Computed values

compound & system & functional & remark & result \\
\hline
unsupported 6-cation-layer HfO$_{2}$ (001) slab cleaved from the antipolar Pbca phase & indexed on a 10.0 × 5.2 × 5.0 Å cell, bare, doped with 2 N for O and 1 O vacancy per 52 Å² cell, dopants in the outermost cation layer & one-shot HSE06 on r2SCAN+rVV10 orbitals and geometries & not checked against measurements & reaction energy for N doping by NH$_{3}$ with H$_{2}$O given off 1.851 eV per N \\
pristine MgO(100) surface & reaction MgCl2(DME)* + 2 H* (on O) → Mg vacancy holding 2 H + MgCl2(DME)(g) (DME = 1,2-dimethoxyethane) at a top Mg atom (originally bonded to 5 O), surface area of 1.41 nm² per cell & RPBE//r2SCAN+rVV10 & not checked against measurements; a state may be metastable & etch product desorption energy 0.73 eV \\
2H-MoTe2 (P63/mmc) with I on 2.08% of the Te sites (5.4×10²⁰ cm⁻³) & bulk layered crystal, periodic array of neutral dopants, at the undoped r2SCAN+rVV10 lattice, no spin-orbit coupling & r2SCAN on r2SCAN+rVV10 geometries & not checked against measurements & doping-induced shift of the lowest level of the split conduction band edge -0.057 eV; spectral weight (split conduction band edge, lowest level) 82 %; dopant-induced shift of the second-lowest CBM sublevel 0.032 eV; Bloch spectral weight of the next-to-lowest level of the split CB edge 8 % \\
a-InGaZnO (In:Ga:Zn = 3:1:1) & O atom (bonded to 3 In and 1 Zn; 3.92 Å from the defect) at an O vacancy (charge +2; the missing O was bonded to 3 In; nearest metals In at 2.2 Å, In at 2.5 Å, In at 3.1 Å, Ga at 3.5 Å and In at 3.5 Å) & r2SCAN meta-GGA & not checked against measurements; a learned potential made the glass; without the cell's charged background, about 0.2 eV higher per unit of positive charge; with the core hole its sign may differ & initial-state O 1s core-level binding energy shift relative to the O average in the defect-free film 0.31 eV; ΔE$_{B}$(O 1s, initial state) with respect to the same site in the defect-free cell 0.06 eV \\
amorphous Al2O3 with 7.2 F per nm² & O atom (bonded to H and O; donating an H bond to F) of intact adsorbed H2O2, coverage 0.90 per nm² & HSE06 ΔSCF on r2SCAN+rVV10 geometries & its lab check passed, but had no case like this; one small patch, and a learned potential made the glass; the surface is metastable, as it has a lower form; a bond of the surface opens; less sure, as electrons probably drifted into a level that the hole pulls down & E$_{B}$(O 1s) (adsorbate-free surface E$_{vac}$ = 0, calibrated to one experimental line) 541.32 eV; ΔBE(O 1s) vs. the substrate peak 3.61 eV \\
H/Ge(110) surface, H-covered everywhere but the reaction site & reaction PCl3(g) → PCl2* + Cl* (dissociative adsorption) at two bonded surface atoms (bare Ge and bare Ge), A = 1.36 nm² per surface cell & transition-state theory on rev-vdW-DF2//r2SCAN+rVV10 & r2SCAN+rVV10 missed its lab check on barriers; a lower path may exist & common logarithm of the barrier-crossing frequency per free site, in s⁻¹, from the gas at 1 Torr and 300 °C 1.0; common logarithm of the barrier-crossing frequency per free site, in s⁻¹, from the gas at 1 Torr and 400 °C 1.0; common logarithm of the barrier-crossing frequency per free site, in s⁻¹, from the gas at 1 Torr and 500 °C 1.1; lg(k/s⁻¹), adsorbed state → TS, at 300 °C 9.7; lg(k/s⁻¹), adsorbed state → TS, at 400 °C 10.2; lg(k/s⁻¹), adsorbed state → TS, at 500 °C 10.5 \\
gaseous Si(NHtBu) & name: (tert-butylamido)silicon & binary-encounter-Bethe (BEB) theory on G0W0 levels//ωB97X-D3(BJ) & not checked against measurements & electron-impact ionisation rate coefficient for Maxwellian electrons at kT = 2 eV 1.3e-15 m³/s; electron-impact ionisation rate coefficient for Maxwellian electrons at kT = 3 eV 6.7e-15 m³/s; electron-impact ionisation rate coefficient for Maxwellian electrons at kT = 5 eV 3.2e-14 m³/s; electron-impact ionisation rate coefficient for Maxwellian electrons at kT = 10 eV 1.4e-13 m³/s \\
scandium at the Σ19 (116)[1-10] symmetric tilt boundary of body-centered cubic Mo & one solute per 0.61 nm² of boundary area & DFT (PBEsol) & only its sign in r2SCAN was checked against measurements & ΔW$_{sep}$ per solute atom (Rice-Wang), as-cleaved solute site, negative for embrittlement 0.44 eV \\
a-InGaZnO (In:Ga:Zn = 1:3:2) & O atom (bonded to 2 Ga and 1 Zn; 2.70 Å from the defect) at an O vacancy (charge 0; the missing O was bonded to 1 In and 2 Ga; nearest metals Ga at 1.8 Å, In at 1.8 Å, Ga at 2.8 Å, Ga at 3.3 Å and Zn at 3.3 Å) & HSE06 on r2SCAN geometries & such values missed their lab check; a learned potential made the glass & ¹⁷O quadrupolar coupling constant C_Q 5.75 MHz \\
AlH(CH$_{3}$)$_{2}$I* on Al/Cu-terminated θ-CuAl$_{2}$(101) & - & rev-vdW-DF2 & a bond is so stretched that an adsorbate may be little more than its pieces; some starts fell apart, so it may be short-lived & length of the Al–C bond in the adsorbed state 1.97 angstrom; length of the Al–I bond in the adsorbed state 3.04 angstrom \\
amorphous oxide of In and Ga in the atomic ratio 3:1 & O atom (bonded to 4 In; 3.14 Å from the defect) at an O vacancy (charge +2; the missing O was bonded to 3 In and 1 Ga; nearest metals Ga at 2.0 Å, In at 2.3 Å, In at 2.7 Å, In at 2.8 Å and In at 3.1 Å) & HSE06 on r2SCAN geometries & such values missed their lab check; a learned potential made the glass & ¹⁷O quadrupolar coupling constant C_Q 2.15 MHz \\
amorphous oxide of Ga and Zn in the atomic ratio 1:2 & O atom (bonded to 4 Zn; 3.96 Å from the defect) at interstitial H (charge +1; as a hydroxyl; nearest metals Ga at 2.4 Å, Zn at 2.5 Å, Zn at 2.6 Å, Zn at 2.8 Å and Ga at 2.9 Å) & HSE06 on r2SCAN geometries & such values missed their lab check; a learned potential made the glass; includes a lasting rearrangement of the glass; the sign means little, as η is near 1 & ¹⁷O quadrupolar coupling constant C_Q -1.44 MHz \\